Simulation summary

1. gas-phase dissociative electron attachment e⁻ + Mo(acac)3 → Mo(acac)2⁻ (rearranged) + acac, acac: acetylacetonato: B2GP-PLYP-D3(BJ)//ωB97X-D3(BJ) (remark: not checked against measurements; a ground state's spin is unsure) thermodynamic threshold energy at 0 K 3.64 eV
2. hydroxylated monoclinic HfO$_2$(001) (bridging OH density 7.6 nm⁻²), band of the bend of OH bonded to two Hf (the 2nd highest in wavenumber of 3 such; 4 modes per cell), 1.1 nm² supercell: DFT (PBEsol) (remark: such values missed their lab check in r2SCAN+rVV10) intensity-weighted average harmonic wavenumber 708 1/cm
3. α-cristobalite SiO$_2$(101) with 4.9 × 10¹⁴ Si-H cm⁻², etch step (*O)3SiH + H2O(g) → (*O)2SiH(OH) + *OH (H2O breaking the Si-O back bond), 1.63 nm² supercell: transition-state theory on rev-vdW-DF2//r²SCAN+rVV10 (remark: r2SCAN+rVV10 missed its lab check on barriers) log₁₀ of the barrier-crossing rate (s⁻¹ per free site) from the gas phase at 25 °C and 1 Torr -16.8, log₁₀ of the barrier-crossing rate (s⁻¹ per free site) from the gas phase at 250 °C and 1 Torr -8.7, log₁₀ of the barrier-crossing rate (s⁻¹ per free site) from the gas phase at 600 °C and 1 Torr -4.2, log10 of the rate constant in s⁻¹ for reaction from the adsorbed state at 25 °C -10.2, log10 of the rate constant in s⁻¹ for reaction from the adsorbed state at 250 °C -1.0
4. addition channel of the gas-phase MoO$_2$Cl$_2$ + HCOOH reaction leading to MoO(HCOO)(OH)Cl$_2$: ωB97X-D3(BJ) q$_{Hirshfeld}$(Mo) in the product 0.92 e
5. cuprite (Cu$_2$O), $\mathrm{Zn_{Cu}}$–$\mathrm{H_{i}}$ pair, most favourable atomic arrangement for each defect charge: DD-r²SCAN (remark: the supercell may bias an open shell's anisotropy; not checked against measurements) lower bound over defect orientations of the formation energy change per unit tensile biaxial strain in the (001) plane, charge +1, Fermi level at VBM -26 meV/%, largest (most positive) strain derivative of the formation energy among defect orientations, (001) biaxial tension, charge state +1, Fermi level at the valence band maximum 25 meV/%, dE_f/dε for uniaxial stress ∥ [110] (ε > 0 in tension, q = +1, E$_F$ = E$_{VBM}$, min. over orientations) -11 meV/%, upper limit over orientations of the formation energy vs. tensile strain slope, uniaxial stress along [110], charge +1, Fermi energy at the valence band edge 16 meV/%
6. Al3Hf [I4/mmm], free-standing 1.99 nm thick (001) film, D022 structure, 9 atomic layers, both faces Al-terminated, 300 K, current along [010]: RPBE on rescaled r²SCAN geometries (remark: not checked against measurements) ballistic conductance per unit width at E − E$_F$ = -0.2 eV 10.3 G₀/nm, ballistic conductance per unit width at E − E$_F$ = -0.1 eV 10.6 G₀/nm, ballistic conductance per unit width at E − E$_F$ = +0.1 eV 10.7 G₀/nm, ballistic conductance per unit width at E − E$_F$ = +0.2 eV 11.2 G₀/nm
7. a shorted capacitor of polar (Pca21) Hf0.5Zr0.5O2 (001) between O-ended RuO2(100) electrodes, 8 cation planes thick, ordered alloy, rutile RuO2 strained to fit the film, abrupt single-domain model, polarization counted from cubic fluorite, with 1 O added for each outermost cation at its top interface, polarized toward the top interface, planes counted from the interface that the polarization points away from: r²SCAN+rVV10 (remark: not checked against measurements) average Bader charge of the cations in cation plane 7 2.66 e, average Bader charge of the cations in cation plane 8 2.64 e
8. Bi_5 on clean Si(100)-p(2×2) with buckled dimers, no chemical reaction with the support: rev-vdW-DF2 (remark: the same calculation in r2SCAN+rVV10 missed its lab check) E(heaped or upright) − E(flat-lying) 0.86 eV
9. amorphous 10:1:1 indium-gallium-zinc oxide, O atom (bonded to 3 In and 1 Ga at 1.85 to 2.40 Å), pristine structure from quench run 6: r²SCAN with semicore states (remark: such values missed their lab check; a learned potential made the glass) ¹⁷O quadrupolar coupling constant C_Q -2.77 MHz
10. amorphous InGaZn$_4$O$_7$ with an amorphous HfO$_2$ overlayer, Zn atom (bonded to 4 O at 1.95 to 2.12 Å; 2.0 Å from the defect's centre; 1.5 Å into the amorphous InGaZn4O7 from the interface) at an O vacancy (charge 0; 0.6 Å into the amorphous InGaZn4O7 from the interface) in a stack: HSE06 ΔSCF (remark: atoms' shifts narrowly missed their lab check; one small model of the interface) Zn 2p XPS peak shift toward higher binding energy from the average position inside the amorphous InGaZn$_4$O$_7$ before the defect is introduced -0.54 eV
11. scission of the Si-N bond of SiF$_3$-NHSi(NH$_2$)$_3$ (a Si3N4 model cluster) by HF$_2$⁻ in aqueous solution, 1 M etchant, 3 more waters treated explicitly, associative channel, distinct from the lowest-lying path found: ωB97M-V/SMD//B3LYP-D4 (remark: this method missed its lab check; ωB97M-V's Si-N barriers are far below those from measured etch rates) Gibbs free energy barrier at 25 °C (largest rise from the reactants or any preceding minimum) 63.5 kJ/mol
12. zinc-blende SiGe [F-43m], interstitial Mn, an ordered alloy, charge 0, spin 3/2, about C3v symmetry, nucleus: Ge with 4 Si at 2.40 to 2.48 Å and 1 Mn at 2.77 Å, 2.77 Å from the atom with the most spin, mean of 3 alike: r²SCAN on HSE06 geometries (remark: the ground state is unsure) spin-up minus spin-down electron count in the atom's Voronoi cell -0.001 electrons
13. hexagonal Si$_3$Ti$_5$ [P6$_3$/mcm, no. 193], $\mathrm{Cl_{i}}$ center, p(Cl$_2$) = 1 bar, compound formation neglected: RPBE on rescaled r²SCAN geometries (remark: not checked against measurements; beyond the dilute limit, so only a formal value) log10 of the chlorine solubility (atoms per host atom) at 100 °C 7.9, log10 of the chlorine solubility (atoms per host atom) at 400 °C 1.9, log10 of the chlorine solubility (atoms per host atom) at 800 °C -0.9
14. an O vacancy near the interface of Al2O3 on Si(001), 5.3 Å into the amorphous Al2O3 from interface 2, the lower (001) face of Si against Al2O3, at a site bonded to 3 Al: hybrid DFT (HSE06) (remark: one site in one model; one charge is only metastable; includes a wider rearrangement of the stack; not converged with the cell's size; a lower structure may be missing; this method missed its lab check) +2/+1 trap level above the silicon valence band edge 1.31 eV, separation of the Si conduction-band bottom from the +2/+1 charge-state transition level, E$_{CBM}$ − ε -0.18 eV, thermodynamic transition level ε(+2/+1) relative to the valence band maximum of amorphous Al$_2$O$_3$ 4.31 eV, separation between the amorphous Al$_2$O$_3$ conduction-band edge and the +2/+1 trap level, E$_C$ − E$_t$ 1.12 eV
15. amorphous 2:3:1 indium-gallium-zinc oxide, O atom (bonded to 2 In and 1 Ga at 1.85 to 2.14 Å), pristine structure from quench run 7: r²SCAN with semicore states (remark: such values missed their lab check; a learned potential made the glass) ¹⁷O quadrupolar coupling constant C_Q 4.30 MHz
16. Cl diffusion in Ru (bulk): RPBE (remark: the same calculation in r2SCAN missed its lab check) Q (formation + migration) 3.82 eV